DFT results

r2SCAN gives silver zirconium phosphate (space group R-3c, no. 167) a V/N of 14.4 Å³ per atom.